Mg4PtAgGe2 (P-6m2) / optB86b-vdW (remark: doubtful: it includes the strain energy of another functional's geometry) / formation energy: -0.3 eV/atom
YAl3O6 (R-3) / r²SCAN+D3(BJ)-ATM / formation energy: -3.3 eV/atom